{"formula": "rhombohedral trifluoride-structured AlF3(11−20)/Ga(010) interface", "xc": "r2SCAN+rVV10 with HSE06 band edges", "electron barrier [eV]": 2.49}